DFT results

| Formula | Case | Method | Remark | C 1s BE (vs. E<sub>vac</sub> of the adsorbate-free surface, one-point calibration to experiment) [eV] |
|---|---|---|---|---|
| α-cristobalite SiO2(101) with 4.9 single silanols per nm² | C atom (in C12H34N4Zr; bonded to 3 H and N; C-N 1.46 Å; one of 3 alike) of reacted Zr(NEtMe)4 (turned into C12H34N4Zr (with H2 from the slab, on O)), coverage 0.61 per nm² | PBEsol ΔSCF on r2SCAN+rVV10 geometries | its lab check passed, but had no case like this; other products may be lower | 291.01 |